Simulation summary

According to SevenNet-l3i5 (machine-learned potential), In$_{3}$AlO$_{6}$ (R3, rhombohedral) (+1.6% biaxial strain in the (0001) plane) has an energy difference ΔE with respect to the unstrained lattice of 6.490 meV/atom and an average of the two in-plane principal stresses (tension taken as positive) of 5.363 GPa.

At the Tersoff (force field) level, Si$_{11}$C (Pm, monoclinic) (-1% biaxial strain in the (001) plane) shows an energy difference ΔE with respect to the unstrained lattice of 2.726 meV/atom and an average of the two in-plane principal stresses (tension taken as positive) of -2.416 GPa.

At the PET-OMAD-S+D3(BJ) (machine-learned potential) level, GeSi$_{5}$N$_{8}$ (Pm, monoclinic) (+1.12% shear strain between [001] and [010]) shows an energy difference ΔE with respect to the unstrained lattice of 0.353 meV/atom and a shear stress τ of 0.927 GPa.

According to DFT (LDA), GaAlSb2 (R3m) (+1% biaxial strain in the (0001) plane) has an energy difference ΔE with respect to the unstrained lattice of 2.170 meV/atom and an average of the two in-plane principal stresses (tension taken as positive) of 1.214 GPa.

At the MEAM (force field) level, Co$_{6}$Pd (P$\bar{3}$m1, trigonal) (+1.5% biaxial strain in the (0001) plane) shows an energy difference ΔE with respect to the unstrained lattice of 5.786 meV/atom and an average of the two in-plane principal stresses (tension taken as positive) of 5.088 GPa.

At the DFT-PBEsol level, MgZnO$_{2}$ (R$\bar{3}$m, rhombohedral) (+1.2% biaxial strain in the (0001) plane) shows an energy difference ΔE with respect to the unstrained lattice of 2.791 meV/atom and an average of the two in-plane principal stresses (tension taken as positive) of 4.140 GPa.

At the DFT-r2SCAN level, indium fluoride (InF$_{3}$) (Pm$\bar{3}$m, cubic) (-1.2% biaxial strain in the (001) plane) shows an energy difference ΔE with respect to the unstrained lattice of 5.146 meV/atom and an average of the two in-plane principal stresses (tension taken as positive) of -3.360 GPa.

According to DFT-PBEsol, β-Y2Si2O7 (C2/m) (+1.12% shear strain between [010] and [100]) (remark: doubtful: it includes the strain energy of another functional's geometry) has an energy difference ΔE with respect to the unstrained lattice of 0.264 meV/atom.

According to MACE-MPA-0 (machine-learned potential), YSc$_{2}$InN$_{4}$ (P2/m, monoclinic) (+2.25% biaxial strain in the (001) plane) has an energy difference ΔE with respect to the unstrained lattice of 15.42 meV/atom and an average of the two in-plane principal stresses (tension taken as positive) of 8.285 GPa.

At the DFT-r2SCAN level, NaMgAs (P4/nmm, tetragonal) (-1% uniaxial strain along [100]) shows an energy difference ΔE with respect to the unstrained lattice of 0.567 meV/atom and a uniaxial stress (tension positive) of -0.801 GPa.

At the MACE-MPA-0 (machine-learned potential) level, YSc$_{3}$AlN$_{5}$ (Imm2, orthorhombic) (+1.2% biaxial strain in the (010) plane) shows an energy difference ΔE with respect to the unstrained lattice of 4.135 meV/atom and an average of the two in-plane principal stresses (tension taken as positive) of 4.634 GPa.

According to PET-OMat-S+D3(BJ) (machine-learned potential), WMoS4 (P-6m2) (+2.25% biaxial strain in the (0001) plane, other dimensions held) has an energy difference ΔE with respect to the unstrained lattice of 14.72 meV/atom and an average of the two in-plane principal stresses (tension taken as positive) of 5.760 GPa.